Q: What does r²SCAN give for orthorhombic lithium superoxide?
A: The D_calc is 2.40 g/cm3, the energy above the convex hull of competing phases is 42 meV/atom and the cohesive energy is 3.39 eV/atom.

Q: What does r2SCAN+rVV10 give for Mg2Sc2Te5 (space group P-1)?
A: The D_calc is 5.08 g/cm3, the energy above the convex hull of competing phases is 32 meV/atom and the cohesive energy is 3.96 eV/atom.